Calculated properties

[revPBE+D3(BJ)] Cd₂SSe (P4̄m2): average volume per atom = 26.8 Å³/atom
[DFT (r2SCAN)] Mo (Im-3m): bulk modulus = 272 GPa; vs measured: bulk modulus = 263 GPa (bcc, polycrystal)
[DFT-LDA] AgF (Pm-3m), +1% biaxial strain in the (001) plane: computed band-gap energy = 0.00 eV; vs measured: unstrained AgF (rocksalt, Fm-3m): band gap = 2.8 eV (indirect)
[rigid-ion Morse (force field)] spinel zinc orthostannate: average volume per atom = 11.2 Å³/atom
[PET-MAD-S 1.6 (machine-learned potential)] SnIn₃Ag₃Sb (Pm): enthalpy of formation = 0.04 eV atom⁻¹
[DFT (PBEsol)] copper tungsten sulfide, ultrathin sheet, uniaxial ΔL/L0 = +2% along the in-plane direction orthogonal to a shortest lattice vector: minimum optical phonon frequency ω_min at the Γ point (imaginary modes negative) = 95.26 1/cm
[WC] Fe6ZnGe (P2/m): density of states N(E) averaged over approximately EF ± 0.2 eV = 0.683 states/eV per atom, spin polarization near EF = -7.13 %, largest atomic spin magnetic moment = 2.488 μB
[DFT (PBEsol)] Al₁₀Co₃PtRh (Pm): enthalpy of formation = -0.51 eV atom⁻¹
[optB88-vdW] CuAu-ordered copper indium diselenide, ε_[001] = +1%, uniaxial: strain energy per atom = 0.256 meV atom⁻¹, stress along the uniaxial loading direction (positive for tension) = 0.306 GPa
[DFT (PBEsol)] Zn₃CaO₄ (Amm2): G_VRH = 24.54 GPa, Hill-averaged Young's modulus = 68.53 GPa, ν_VRH = 0.396, longitudinal wave velocity of the polycrystalline aggregate = 5.583 km/s, polycrystalline transverse sound velocity = 2.315 km/s
[rev-vdW-DF2] NbTaC₂ (R3̄m): density of states N(E) averaged over approximately EF ± 0.2 eV = 0.350 states/eV per atom, mean carrier speed at the Fermi energy = 7.293 10⁵ m/s
[rev-vdW-DF2] CuGeSb₂Te₅ (P3m1): enthalpy of formation = -0.07 eV atom⁻¹
[DFT (PBEsol)] ZnLu₂S₄ (Fd3̄m), at the lattice parameters of Lu₂CdS₄: bulk modulus = 54 GPa
[DFT-LDA] PbMgSSe (R3m), -0.8% isotropic strain within the (112̄0) plane: CBM effective mass = 0.27 m_e
[PBE+D4] BiNaRb₂F₆ (P4/mmm): enthalpy of formation = -2.59 eV atom⁻¹
[SevenNet-l3i5 (machine-learned potential)] VGaLiS₄ (Imma), +1% isotropic strain within the (100) plane: strain energy per atom = 1.220 meV atom⁻¹, average in-plane stress (tensile positive) = 1.040 GPa